Computed values

compound, space group, method, result
YZr3N4, Pm-3m, LAK, density of states within about 0.2 eV of the Fermi level 0.289 states/eV per atom
YPdLi4, F-43m, r²SCAN, "density of states within about 0.2 eV of the Fermi level 0.827 states/eV per atom; Drude plasma energy (mean over directions) 3.991 eV; resistivity times mean free path, ρλ (mean over directions) 11.91 10⁻¹⁶ Ω m²"